First-principles data

* Y2MnNiGe4 (space group Amm2): r²SCAN energy of formation -0.59 eV/atom
* Ba2Ag4Au3In (space group P-4m2): r²SCAN energy of formation -0.39 eV/atom